Cu4P6N12O (I-43m) by MN15-L → net magnetic moment 0.17 μB/atom
Hf4InSn (Cmmm) by DFT-r2SCAN → density of states within about 0.2 eV of the Fermi level 0.430 states/eV per atom